Computed values

| formula | symmetry | system | method | remark | result |
|---|---|---|---|---|---|
| amorphous Si₃N₄ with 4.3×10¹⁴ cm⁻² NH₂ and 4.3×10¹⁴ cm⁻² NH | - | bis(ethylcyclopentadienyl)ruthenium adsorbed on a full inhibitor layer of dichlorodimethylsilane (bound by SiMe2Cl2 + H* → SiC2H6Cl* + HCl; 2.6 per nm²), surface cell area 1.16 nm² | r2SCAN+rVV10 | not checked against measurements; one patch of a glass that a learned potential made; the slab has a lower form | adsorption energy of the intact molecule, negative when bound -0.82 eV |
| self-trapped holes (a peroxide at charge +2) in amorphous In-Ga-Zn oxide (In:Ga:Zn = 1:3:6) | - | on atoms within a few Å of an O site at the top of the valence band, originally bonded to Zn at 1.87 Å, Zn at 1.91 Å, Zn at 1.92 Å | HISS | a learned potential made the glass; not checked against measurements, and a related check on crystals missed; a single hole may be bound too weakly; one site in one model | effective Hubbard correlation energy U of the defect 0.08 eV |
| a free-standing (001) film of 3 cation layers cut from polar orthorhombic (Pca21) Hf0.5Zr0.5O2 | - | polar axis c, Hf and Zr in alternate planes, with 2 H2O taken up on each face and 1 × (H⁺ taken off on the positive face and H⁺ added on the negative face) per 26 Å² cell | r2SCAN+rVV10 | not checked against measurements | effective coordination number (ECN) in cation layer 1, counting from the positively polarised face 6.8; effective coordination number (ECN) in cation layer 2, counting from the positively polarised face 6.7; effective coordination number (ECN) in cation layer 3, counting from the positively polarised face 6.8 |
| gas-phase reaction Se(NEt2)2 + H2O → Se(NEt2)(OH) + HNEt2 | - | - | transition-state theory on PBE0-D3(BJ) | not checked against measurements; the barrier from the reactants' complex may be much higher | lg(k′/s⁻¹) at 200 °C and 100 Pa coreactant partial pressure, pseudo-first-order -10.3; lg(k′/s⁻¹) at 300 °C and 100 Pa coreactant partial pressure, pseudo-first-order -8.2; lg(k′/s⁻¹) at 400 °C and 100 Pa coreactant partial pressure, pseudo-first-order -6.6 |
| gaseous Si(nBu)Cl3⁺ | - | doublet, cation of: butyltrichlorosilane | ωB97X-D3(BJ) | - | Hirshfeld charge q(Si) 0.42 e; Hirshfeld charge on the butyl ligand 0.51 e; min. signed Hirshfeld charge on one Cl atom 0.02 e; maximum Cl partial atomic charge (Hirshfeld) 0.03 e; Hirshfeld atomic spin population of silicon 0.14; Hirshfeld spin population on the butyl ligand 0.69 |
| diamond-cubic Ge | - | substitutional O impurity (OGe), q = -2, O displaced from the lattice site on relaxation, similar to a vacancy–interstitial complex | r2SCAN | rough, as its electronic state depends on the k-points; rough, as an atom is too loosely held to be harmonic; sensitive to a small gap between the defect's levels | spring constant for stretching between oxygen and each of the 2 closest germanium atoms adjacent to it or to its initial position 13.7 eV/Å²; longitudinal spring constant between oxygen and its 3rd nearest germanium atom among the neighbors of its relaxed and initial positions 0.2 eV/Å²; radial force constant for the 4th shortest O–Ge contact (counting Ge atoms neighbouring O or its unrelaxed site) 0.4 eV/Å²; radial force constant for the 5th to 6th shortest O–Ge contacts (counting Ge atoms neighbouring O or its unrelaxed site) 0.7 eV/Å² |
| bare Ru(0001) versus amorphous Si3N4 with 4.3 NH2 and 4.3 NH per nm² | - | initial uptake of bis(2,4-dimethylpentadienyl)ruthenium after the inhibitor acetylacetone (enol) (100 Pa; a layer with a one-molecule gap in each cell wherever it stays), precursor at 10 Pa | transition-state theory on optB88-vdW//r2SCAN+rVV10 (no better than guessing on published processes) | r2SCAN+rVV10 missed its lab check on sticking probabilities; first steps on ideal surfaces, not a film's selectivity; one patch of a glass that a learned potential made; the slab has a lower form; this approach missed its lab check on selectivity; uptake on Ru(0001) may be too high | log10 of the relative uptake rate on Ru(0001) versus Si₃N₄ at 150 °C 23.2; log10 of the relative uptake rate on Ru(0001) versus Si₃N₄ at 250 °C 18.4; log10 of the relative uptake rate on Ru(0001) versus Si₃N₄ at 350 °C 15.2 |
| H⁻ production by DEA to gas-phase FSO₃H with OSFO₂ as the neutral fragment | - | parent molecule: fluorosulfonic acid | CCSD(T)//ωB97X-D3(BJ) | not checked against measurements | reaction threshold energy from thermochemistry at 0 K 4.00 eV |
| Ru (0001), bare | - | tetrakis(ethylmethylamido)hafnium adsorbed on a full inhibitor layer of acetic acid (bound by AcOH → C2H3O2* + ½ H2; 7.6 per nm²), surface cell area 1.57 nm² | optB88-vdW//r2SCAN+rVV10 | not checked against measurements; the inhibitors move aside, over an unknown barrier | adsorption energy of the intact molecule, negative when bound -0.92 eV |
| bare (100)-oriented TiN surface | - | ordered monolayer of the alkyne C10H18 (R-C≡CH → RCC* + ½ H2, R = octyl), 2-molecule cell, 3.2 molecules/nm² | r2SCAN+rVV10 on rev-vdW-DF2 geometries | this kind of calculation missed its lab check; such changes were mostly too negative | work function change upon coating 0.93 eV |
| the reactant complex of the gas-phase ligand exchange TaF5 + Al(C2H5)3 → Ta(C2H5)F4 + Al(C2H5)2F | - | singlet | r2SCAN-D4//ωB97X-D3(BJ) | not checked against measurements | H(298 K) − ΣH(free reactants, 298 K) -50.0 kJ mol⁻¹ |
| orthorhombic Ni₂Si | Pnma, no. 62 | off-stoichiometric, +0.2 at.% Si | RPBE + transition-state theory with r2SCAN vibrations | the same calculation in r2SCAN missed its lab check on diffusion in compounds; a lower path may exist | activation energy for net-transport (non-tracer) diffusion of Ni along the c axis at 300 °C 0.99 eV; log10 of the mass-transport (non-tracer) diffusion coefficient of Ni along the c axis in cm²/s at 100 °C -17.3; log10 of the mass-transport (non-tracer) diffusion coefficient of Ni along the c axis in cm²/s at 300 °C -12.5; log10 of the mass-transport (non-tracer) diffusion coefficient of Ni along the c axis in cm²/s at 400 °C -11.2 |
| bare Mo(110) | - | reaction Ru(tmm)(CO)3 → C7H5O3Ru* + H* (by C-H scission; Ru(tmm)(CO)3 = tricarbonyl(trimethylenemethane)ruthenium), 1.12 nm² cell | r2SCAN+rVV10 | - | Bader charge on the reacting Mo atom in the transition state 0.30 e; Bader charge on the reacting C atom in the transition state -0.51 e; Bader charge on the reacting H atom in the transition state -0.15 e |
| NiAl(110) (clean surface) | - | surface Al atom (bonded to 6 Ni and 2 Al, and to Ga of the adsorbate; 0.2 Å above the adsorbate-free surface's top heavy atom) beside intact adsorbed GaEt3, θ = 1.08 nm⁻² | r2SCAN+rVV10 | at best metastable, as a reacted form is lower | shortest Al–Ni bond length 2.51 Å; longest Al–Ni bond 2.66 Å; smallest bonded Al–Al distance 2.85 Å; longest Al–Al bond length 2.90 Å; surface–adsorbate Al–Ga bond length 2.72 Å |
| O interstitial in amorphous In-Ga-Zn-O (In:Ga:Zn = 4:1:1) | - | at a site where it rests at charge 0 as a peroxide ion, with O bonded to In at 2.32 Å, In at 2.35 Å, Zn at 2.49 Å, and O bonded to In at 2.24 Å, In at 2.27 Å, In at 2.62 Å | DD-PBE0 | a learned potential made the glass; not checked against measurements, and a related check on crystals missed; a single hole may be bound too weakly; one site in one model; includes a lasting rearrangement of the glass | acceptor level (0/−1) below E_c 0.45 eV; double acceptor level (−1/−2) below E_c 1.37 eV; acceptor level (0/−1) above E_v 2.59 eV; double acceptor level (−1/−2) above E_v 1.67 eV |
| perovskite cell of 4 SrTiO₃ units with 1 of its titanium atoms replaced by zirconium | - | monodomain P1 phase in a (001) film, misfit strain u_m = 0%, pseudocubic axes a ≤ b, constant-strain conditions, T = 0 K | r2SCAN+rVV10 with PBEsol's Born charges and ε∞ | this method missed its lab check; for one orientation of the dopants; the cell is polar, so this may be a frozen ferroelectric's response; r2SCAN+rVV10 missed a lab check of how strain shifts anatase's soft mode; omits the quantum motion that keeps real SrTiO3 non-polar | polarisation response to a 1 MV/cm field normal to the film, in the more polarisable sense 4.90 μC cm⁻²; dielectric energy storage density under 1 MV/cm perpendicular to the film for the softer field sign 2.59 J/cm³ |